{"compound": "CaMg4Zn", "space_group": "Pmma", "method": "GGA-PBEsol", "mass density [g/cm³]": 2.38, "ΔE vs. competing phases [meV atom⁻¹]": 12, "DOS(EF) [per eV per atom]": 0.48}
{"compound": "Zr4NiZn", "space_group": "P4/mmm", "method": "r2SCAN meta-GGA", "ΔHf [eV atom⁻¹]": -0.23}
{"compound": "monoclinic NdMoBO6", "space_group": "P21/c, no. 14", "system": "element: O, site: O6", "method": "BSE on r2SCAN", "Bethe-Salpeter exciton binding energy Eb of the first O 1s absorption peak [eV]": 2.7, "oxygen K-edge XANES linear dichroic signal [Mb]": 4.38}
{"compound": "Sc3MgC", "space_group": "Pm-3m", "method": "r2SCAN meta-GGA", "mass density [g/cm³]": 2.91, "ΔE vs. competing phases [meV atom⁻¹]": -28, "energy of cohesion [eV atom⁻¹]": 4.67, "DOS(EF) [per eV per atom]": 0.47}
{"compound": "trigonal zinc thioaluminate", "space_group": "P-3m1, no. 164", "method": "Boltzmann equation in r2SCAN+rVV10", "mode-averaged phonon linewidth normalized by frequency at 300 K in r2SCAN with van der Waals corrections [%]": 8.5}
{"compound": "rhombohedral Bi2CuFeO6", "space_group": "R3, no. 146", "method": "Boltzmann equation in the hybrid HSE06", "remark": "without scattering by spins, k-mesh untested", "lattice thermal conductivity anisotropy κ_max/κ_min at 300 K (HSE06)": 1.38, "HSE06 lattice thermal conductivity along the least conductive direction at 300 K [W/(m·K)]": 2.53, "mean phonon thermal conductivity at 300 K from Boltzmann transport with the HSE06 hybrid functional [W/(m·K)]": 3.18}
{"compound": "triclinic La4MgMo2O12", "space_group": "P-1, no. 2", "system": "temperature: 300", "method": "Boltzmann equation in the hybrid HSE06", "mode-averaged phonon linewidth normalized by frequency at 300 K with the HSE06 hybrid functional [%]": 4.5, "wave-like tunneling fraction of κL at 300 K from the Boltzmann transport equation with HSE06 [%]": 31.13}
{"compound": "tetragonal MgBeGe2P4", "space_group": "I-4, no. 82", "method": "derived from AMSET without the carriers' screening of phonons (r2SCAN's bands fitted to HSE06's, with spin-orbit coupling), and from the phonons' Boltzmann equation (r2SCAN)", "peak p-type ZT at 900 K with the lattice thermal conductivity scaled from 300 K": 0.43}
{"compound": "monoclinic Sr5MoN5", "space_group": "C2/m, no. 12", "method": "r2SCAN+rVV10", "ΔHf [eV atom⁻¹]": -1.02}
{"compound": "triclinic Na5Fe3Sb2O10", "space_group": "P1, no. 1", "method": "HSE06, on the structure from r2SCAN+U", "high-frequency dielectric constant": 3.67}
{"compound": "BaAgGa6", "space_group": "P4/mmm", "system": "(100) surface", "method": "r2SCAN meta-GGA", "γ_surf [J/m^2]": 0.77}
{"compound": "monoclinic BiHg2I2", "space_group": "P21/c, no. 14", "method": "r2SCAN+rVV10", "mass density [g/cm³]": 7.67, "ΔE vs. competing phases [meV atom⁻¹]": 77, "energy of cohesion [eV atom⁻¹]": 1.58}
{"compound": "trigonal CdSb2", "space_group": "P-3m1, no. 164", "method": "HSE06 hybrid DFT", "calculated band gap [eV]": 0.00}
{"compound": "wurtzite GaN", "space_group": "P63mc", "method": "r2SCAN meta-GGA", "κL along the highest-κ direction at 300 K (r2SCAN, BTE) [W/(m·K)]": 231.60}
{"compound": "(150)-oriented orthorhombic YSc4O surface", "space_group": "Cmcm, no. 63", "method": "r2SCAN meta-GGA", "work function φ [eV]": 3.65}
{"compound": "alpha-Ga4GeO8", "space_group": "C2/m", "method": "r2SCANh", "calculated band gap [eV]": 4.10}
{"compound": "(111)-oriented cubic Cs2NaInF6 surface", "space_group": "Fm-3m, no. 225", "method": "r2SCAN meta-GGA", "γ_surf [J/m^2]": 0.41}
{"compound": "NiAsO3", "space_group": "P-1", "method": "r2SCAN+U", "mass density [g/cm³]": 5.07, "ΔE vs. competing phases [meV atom⁻¹]": 60}
{"compound": "cubic aluminum arsenide", "method": "HSEsol", "static k value": 10.1, "measured": "static permittivity 10.1 (zincblende, 300 K)"}
{"compound": "(001)-oriented tetragonal TiTaSb surface", "space_group": "I4/mmm, no. 139", "method": "r2SCAN meta-GGA", "γ_surf [J/m^2]": 0.82}
{"compound": "monoclinic Y2Zr3Si4", "space_group": "P21/c, no. 14", "method": "r2SCAN, for the best-conducting or the mean polarisation", "remark": "above a zero of ε1 at 1.18 eV that is too damped to count", "energy of the lowest-lying plasmon mode for the most conducting or the mean polarization [eV]": 16.44}
{"compound": "Fe3Co2", "space_group": "R-3m", "system": "(11-20) surface", "method": "r2SCAN meta-GGA", "work function φ [eV]": 4.91}
{"compound": "RbIrS2", "space_group": "R-3m", "method": "r2SCAN+rVV10", "mass density [g/cm³]": 6.83, "ΔE vs. competing phases [meV atom⁻¹]": -45, "energy of cohesion [eV atom⁻¹]": 4.47}
{"compound": "triclinic Cu4Mo5O17", "space_group": "P-1, no. 2", "method": "r2SCAN meta-GGA", "phonon mean free path at which the normalized cumulative κL reaches 0.5 (BTE with r2SCAN, T = 300 K) [nm]": 27.0, "4ph scattering rate Γ_4ph normalised by the total rate for heat-carrying modes at 300 K (BTE with r2SCAN force constants) [%]": 13.3}